DFT results

SnSi7 (space group I-42m), on the lattice of GeSi7 by HSE06@PBE → calculated E_gap 0.86 eV
Ga₂NP (space group R3m, no. 160), at a pressure of 9 GPa by DFT-PBE → relative change in volume ΔV/V_0 -7.361 %
BaPbZr₂O₆ (space group Pmm2, no. 25), biaxial ε_∥ = +3%, (001) plane by rSCAN (remark: doubtful) → directionally averaged hole effective mass (harmonic mean) 1.624 m0
Li₃Al (space group I4/mmm, no. 139) by rSCAN (remark: doubtful: it includes the strain energy of another functional's geometry) → heat of formation -0.08 eV per atom
PbSi₅C₅Sn (space group Cm, no. 8) by MACE-MPA-0 (machine-learned potential) → heat of formation 0.32 eV per atom
AsI₃ (arsenic(III) iodide) (space group R-3, no. 148) by DFT (LDA) (remark: doubtful) → directionally averaged hole effective mass (harmonic mean) 1.150 m0
Zr₃NbN₄ (space group P4/mmm, no. 123) by DFT-PBE → average DOS within approximately ±0.4 eV of the Fermi level 0.393 states/eV per atom
RbNbF₃ (space group Pm-3m, no. 221), +1.2% [110] uniaxial strain by DFT-PBE → average DOS within approximately ±0.2 eV of the Fermi level 1.228 states/eV per atom, elastic strain energy 0.066 meV/atom, applied uniaxial stress (σ > 0 for tension) -0.066 GPa
MgSiAs₂O₈ (space group Amm2, no. 38), -2% [010] uniaxial strain by HSE06@PBE → calculated E_gap 4.25 eV
RuCo₅Cu (space group P-6m2, no. 187) by DFT-PBE → average DOS within approximately ±0.4 eV of the Fermi level 1.072 states/eV per atom, spin polarization around the Fermi energy -37.51 %, max. atomic spin moment m_s 1.659 μ_B
L10 AuAg (space group P4/mmm), +3% uniaxial strain along [100] by DFT (LDA) → average DOS within approximately ±0.2 eV of the Fermi level 0.297 states/eV per atom, mean Fermi speed 12.42 10⁵ m/s
Mo₃WS₈ (space group Imm2, no. 44), biaxial ε_∥ = +1%, (010) plane by DFT (LDA) (remark: doubtful) → conduction-band effective mass 0.58 m0
Mo₃S₅Te, nanosheet by WC → calculated smallest direct gap 1.695 eV
Al2SeS, sheet, +3% biaxial strain in its plane by DFT-PBEsol → elastic strain energy 15.17 meV/atom, average in-plane stress σ_2D (+ tensile, − compressive) 2.675 N/m
α-lithium gallium oxide (space group R-3m, no. 166) by MACE-MPA-0 (machine-learned potential) → wavenumber of the lowest-lying optical phonon at the Brillouin zone centre (negative if imaginary) 213.7 cm⁻¹
InAl₃P₂As₂ (space group P3m1, no. 156), cell parameters taken from GaAl₃P₂As₂ by GW (G0W0@PBEsol) → calculated E_gap 1.36 eV
HgIn₂S₄ (mercury thioindate) (space group I-4, no. 82) by DFT-PBEsol → heat of formation -0.49 eV per atom
Ni4AgCuSn2 (space group P4/mmm), -2% biaxial strain in the (100) plane by DFT-PBE → calculated E_gap 0.00 eV
Ge₂ZrNbO₆ (space group Amm2, no. 38) by DFT-r2SCAN → V/N 13.8 Å³ per atom
Sc₂InAlO₆ (space group R3, no. 146) by DFT-PBE → calculated smallest direct gap 3.675 eV
CuPt-ordered In₂PAs by PET-OMAD-S+D3(BJ) (machine-learned potential) (remark: without LO-TO splitting) → highest-frequency Γ mode without LO–TO splitting 317 cm⁻¹
MgZnSi2O6 (space group Cm) by PBE0@PBE → calculated E_gap 6.39 eV
Ga₄B₂N₃P₃ (space group P3m1, no. 156), at a pressure of 6 GPa by DFT-PBEsol → average DOS within approximately ±0.4 eV of the Fermi level 0.147 states/eV per atom
InGaSe2 (space group R3m) by PBE+D3 (remark: doubtful: the gap is so narrow that the bands may be inverted) → conduction-band effective mass 0.06 m0